Calculated properties

Mo(110) with adsorbed MoOF$_3$
functional: r2SCAN+rVV10//rev-vdW-DF2
remark: the same calculation in rev-vdW-DF2 missed its lab check
E$_{ads}$ (negative if bound): -4.56 eV
energy of formation from Mo(s), HF(g), H$_2$O(g) and H$_2$(g): -4.53 eV